Computed values

We ran DFT (r2SCAN) on AuAsO3 (C2/m) and found that its lattice constant a is 4.978 Å, its lattice constant b is 8.405 Å and its lattice constant c is 6.331 Å.
We ran hybrid DFT (HSE06) on a (110)-oriented Zr5NO2 surface (C2/c) (9.8 Å film) and found that its density of states within about 0.2 eV of the Fermi level is 0.442 states/eV per atom.
We ran r2SCAN+SOC on a (10-10)-oriented Mg3Y3Au2Ga surface (P-62m) (19.7 Å film) and found that its work function is 3.3 eV.
When neutral Va_O in a sheet of vanadium oxytrifluoride (40-atom cell) is calculated with BEEF-vdW, the net spin moment of the cell is 2 μB.
When a (100)-oriented SrRuZnP surface (P4/nmm) (11.8 Å film) is calculated with HSEsol+SOC, the work function is 3.6 eV.
When Sc2ZrCo3 (P4/mmm) is calculated with AM05+SOC, the density of states within about 0.4 eV of the Fermi level is 0.699 states/eV per atom, the largest spin moment on one atom is 0.584 μB and the largest orbital moment on one atom, in size is 0.034 μB.
We ran PBEsol+D4 on a (100)-oriented UPS surface (P4/nmm) (7.4 Å film) and found that its density of states within about 0.2 eV of the Fermi level is 1.822 states/eV per atom, its spin polarisation near the Fermi level is 89.15 % and its largest spin moment on one atom is 1.625 μB.
When Ru_Mg in magnesium acetylide (P4_2/mnm) (1 in 16) is calculated with DFT (r2SCAN), the substitution energy is 2.3 eV.
We ran DFT (PBEsol) on a (10-10)-oriented FeCo3 surface (P-3m1) (8.5 Å film) (remark: doubtful) and found that its density of states within about 0.2 eV of the Fermi level is 1.159 states/eV per atom, its spin polarisation near the Fermi level is -34.57 % and its largest spin moment on one atom is 2.654 μB.
When neutral P_Cu (site 2 of 2) in MgCu2P2O8 (P1) (26-atom cell, from the pure elements) is calculated with DFT (PBEsol), the defect formation energy is -0.1 eV.
We ran B3LYP on P_Mg (site 1 of 2) in beta-magnesium molybdate (25% P) (remark: doubtful: differences from other cells or methods may come from unequal k-meshes, smearings or other settings) and found that its largest spin moment on one atom is 0.451 μB.
When the (100) surface of Y2Sc3GaN6 (C2/m) (6.9 Å film) is calculated with hybrid DFT (HSE06), the mean distance to the nearest neighbour is 2.134 Å, the distance between the film's outermost nuclei is 4.517 Å and the shortest distance between two atoms is 2.078 Å.
When I substituting for Te (next to 1 Cd and 3 Hg) in Cd3HgS2Te2 (R3m) (1 in 8) is calculated with DFT (r2SCAN), the theoretical widest gap near the Fermi level is 0.239 eV and the theoretical gap between filled and empty levels is 0.000 eV.
We ran HISS on a film, in (100) orientation, of strontium peroxide (about 10 Å thick) and found that its ionization potential is 5.8 eV.
When a (100)-oriented ZrRhAu surface (I4mm) (8.5 Å film) is calculated with r2SCAN+SOC, the density of states within about 0.2 eV of the Fermi level is 0.599 states/eV per atom.
When a sheet of Zr2Se3Te (Cm) (2 layers) is calculated with DFT (r2SCAN), the electron affinity is 5.1 eV.